Simulation summary

Compound & System & Theory & Remark & Length of the O–Si bond [angstrom] & O–Zr bond length to the adsorbate [angstrom] \\
\hline
silanol-terminated SiO$_2$ (α-cristobalite, (101) face) with 4.9 single ≡Si–OH sites per nm² & surface O atom (bonded to Si, and to Zr of the adsorbate; 0.3 Å below the adsorbate-free surface's top heavy atom) beside the adsorbed product of the step O-Zr(C5H5)(NMe2)2* → O-ZrH(C5H5)(NMe2)* + MeN=CH2 (earlier: ZrCp(NMe2)3 binds at O-H and loses NMe2 as HNMe2), areal coverage of 0.61 per square nanometer & r²SCAN+rVV10 & the product may have lower forms & 1.61 & 1.98 \\